DFT results

PET-OMat-S (machine-learned potential) run on NbRu3Si2 in P4/mmm, tetragonal finished: elastic stiffness coefficient c44 = 79.41 GPa, ν (Hill average) = 0.338, longitudinal wave velocity of the polycrystalline aggregate = 6.188 km s⁻¹, transverse sound velocity vt of the polycrystalline aggregate = 3.065 km s⁻¹, elastic Debye temperature θD = 427.8 K
HSE06 hybrid DFT run on YFeB2O6 in R-3 (remark: not the ground state) finished: lattice constant a = 4.787 Å, c-axis lattice parameter = 15.64 Å, crystallographic density Dx = 4.211 g/cm³, average nearest-neighbor distance ⟨dNN⟩ = 1.531 Å
DFT-LDA run on HfWS2Te2 in P-6m2, hexagonal (remark: without LO-TO splitting) finished: highest optical phonon frequency at Γ = 369 1/cm
r2SCAN meta-GGA run on TaTiZnGa in I-4m2 finished: crystallographic density Dx = 9.717 g/cm³, average nearest-neighbor distance ⟨dNN⟩ = 2.801 Å, lattice constant a = 3.963 Å, c-axis lattice parameter = 7.921 Å, average Ta-site bond length (12 nearest neighbors) = 2.802 Å
r2SCAN meta-GGA run on LuScTi4Co6 in I4/mmm, tetragonal, at 7.5 GPa finished: net magnetization = 0.35 μ_B/atom
HSE06 hybrid DFT run on MgHfPd2 in Fm-3m finished: cell volume per atom = 17.1 Å3/atom
r2SCAN meta-GGA run on TlInSeCl6 in I-4, tetragonal, -1.6% uniaxial strain along [001] finished: strain energy = 0.399 meV per atom, uniaxial stress (tension positive) = -0.296 GPa
PET-OMat-S+D3(BJ) (machine-learned potential) run on NaLi2Sb in Fm-3m, cubic finished: cell volume per atom = 18.3 Å3/atom
r²SCAN+rVV10 run on Sr2NiAl in R3m, rhombohedral finished: average DOS within approximately ±0.2 eV of the Fermi level = 0.811 states/eV per atom, mean Fermi speed = 3.962 10⁵ m/s
HSE06@PBE run on PbSb2O6-type CaSb2O6, -4.5% biaxial strain in the (0001) plane finished: calculated Eg (direct) = 5.568 eV
PET-OMat-S (machine-learned potential) run on GaAl3N3P in Amm2, orthorhombic, at 1.5 GPa finished: cell volume per atom = 12.9 Å3/atom
HSE06 hybrid DFT run on Cu2HgSiSeTe3 in Cm, monoclinic, -3.6% uniaxial strain along [100], other dimensions held finished: calculated Eg (direct) = 0.903 eV, strain energy = 10.91 meV per atom, uniaxial stress (tension positive) = -3.454 GPa
DFT-LDA run on ReMo2Se2Te4 in P-6m2, hexagonal finished: calculated E_gap = 0.00 eV
PET-OMAD-S (machine-learned potential) run on V6WMo in P4/mmm, tetragonal finished: elastic stiffness coefficient c44 = 15.98 GPa, ν (Hill average) = 0.431, longitudinal wave velocity of the polycrystalline aggregate = 5.038 km s⁻¹, transverse sound velocity vt of the polycrystalline aggregate = 1.751 km s⁻¹, elastic Debye temperature θD = 248.6 K
SevenNet-0 (machine-learned potential) run on CaAg2S2 in I4/mmm, tetragonal finished: enthalpy of formation = -0.71 eV atom⁻¹
GGA-PBEsol run on Cd4HgZnSe6 in P3m1 (remark: without LO-TO splitting) finished: highest optical phonon frequency at Γ = 219 1/cm
PET-MAD-S 1.6+D3(BJ) (machine-learned potential) run on Zn4S2SeTe in Pm, monoclinic, +0.8% uniaxial strain along [100] finished: strain energy = 0.473 meV per atom, uniaxial stress (tension positive) = 0.858 GPa
HSE06 hybrid DFT run on SrIn2O4 in Pnma, orthorhombic, +1.6% biaxial strain in the (001) plane finished: calculated Eg (direct) = 3.377 eV; vs expt.: unstrained SrIn2O4 (tunnel structure, Pnma): band gap = 3.6 eV
WC run on MnPtNi4 in Cmmm, +1.5% uniaxial strain along [100] finished: net magnetization = 1.02 μ_B/atom
AM05 run on TaMo4N5 in Amm2 finished: average DOS within approximately ±0.2 eV of the Fermi level = 0.468 states/eV per atom
r2SCAN meta-GGA run on Ba2SrCaCd in P4/mmm, tetragonal finished: cell volume per atom = 55.7 Å3/atom
r2SCAN meta-GGA run on TiIr3 in R-3m, rhombohedral finished: lattice constant a = 5.455 Å, c-axis lattice parameter = 6.682 Å, crystallographic density Dx = 18.07 g/cm³, average nearest-neighbor distance ⟨dNN⟩ = 2.727 Å, mean bond length at the Ti site for 12-fold coordination = 2.728 Å
PET-OMat-S+D3(BJ) (machine-learned potential) run on La4Pt4I3Br in Cm finished: incompressibility = 29 GPa
MACE-MPA-0 (machine-learned potential) run on Y2TeH4 in R-3m, rhombohedral finished: Voigt–Reuss–Hill shear modulus = 52.44 GPa, E_VRH = 127.7 GPa, elastic stiffness coefficient c11 = 161.0 GPa, elastic stiffness coefficient c12 = 40.62 GPa, elastic stiffness coefficient c13 = 27.31 GPa, elastic stiffness coefficient c33 = 166.5 GPa
DFT-LDA run on BaSrPdAg in Amm2, orthorhombic finished: cell volume per atom = 28.5 Å3/atom
MACE-MPA-0 (machine-learned potential) run on Nb4B2SnTe in P-6m2, hexagonal, +2.4% uniaxial strain along [11-20], other dimensions held finished: strain energy = 6.621 meV per atom, uniaxial stress (tension positive) = 5.163 GPa
r2SCAN meta-GGA run on Cd5Se4Te in R-3m, rhombohedral finished: crystallographic density Dx = 6.967 g/cm³, average nearest-neighbor distance ⟨dNN⟩ = 2.861 Å, lattice constant a = 4.066 Å, c-axis lattice parameter = 50.22 Å, average Cd-site bond length (6 nearest neighbors) = 2.885 Å
r2SCAN meta-GGA run on MgPb4TeS3Se in Cm finished: calculated E_gap = 0.99 eV
DFT-LDA run on NaLiNb2S4 in P-3m1 finished: incompressibility = 91 GPa
MS2 run on CdO in Fm-3m, cubic finished: average DOS within approximately ±0.2 eV of the Fermi level = 0.206 states/eV per atom, mean Fermi speed = 2.301 10⁵ m/s
PET-OMat-S (machine-learned potential) run on CaYPt2 in P4/mmm, tetragonal, -1.5% uniaxial strain along [001] finished: cell volume per atom = 21.5 Å3/atom
DFT-LDA run on LaScIn4 in P6/mmm (remark: doubtful) finished: average DOS within approximately ±0.2 eV of the Fermi level = 0.447 states/eV per atom